Q: What does HSE give for Sn₃GeSe₈ (space group #5) (remark: doubtful: it includes the strain energy of another functional's geometry)?
A: The energy of mixing from GeSe2 and SnSe2 in the I-42d structure is -0.645 meV/atom.